Computed values

low-cristobalite SiO2(101) carrying 4.9 single (Q³) SiOH groups per 100 Å², reaction O-GaMe2* + OH → O-GaMe(CH2)* + H2O (hydrogen abstraction by a radical; following O-H* + GaMe3 → O-GaMe2* + CH4; the grafted Ga is bonded to one O and one OH of the surface), cell area 1.63 nm² | transition-state theory on r2SCAN+rVV10 (remark: not checked against measurements; a lower path may exist; depends by tenths of an eV on whether the radical is hydrogen-bonded; depends on whether the radical takes a hydrogen bond; the saddle may be that of another motion) | log10 of the rate constant of crossing the barrier in s⁻¹ (from the adsorbed state, 100 °C): 9.3 | log10 of the rate constant of crossing the barrier in s⁻¹ (from the adsorbed state, 200 °C): 10.3 | log10 of the rate constant of crossing the barrier in s⁻¹ (from the adsorbed state, 300 °C): 11.0 | log10 of the rate constant of crossing the barrier in s⁻¹ (from the adsorbed state, 400 °C): 11.5